First-principles data

Zr6CrAs2 in No. 189, at p = 10 GPa
functional: MS-PBEl
calculated band gap Eg: 0.0 eV

TaRhAuZn in I-4m2
functional: SCAN
calculated band gap Eg: 0.0 eV